Formula & Symmetry & Theory & Result \\
\hline
Ca8PN4 & No. 216 & optPBE-vdW & average DOS within approximately ±0.4 eV of the Fermi level 0.199 states/eV per atom \\
TaVCo & No. 46 & PBEsol & average DOS within approximately ±0.4 eV of the Fermi level 1.097 states/eV per atom; frequency of the highest optical mode at Γ in the computed cell 360.0 cm⁻¹; alloy formation enthalpy from the I4/mcm parent compounds Ta2Co and V2Co 29.24 meV per atom \\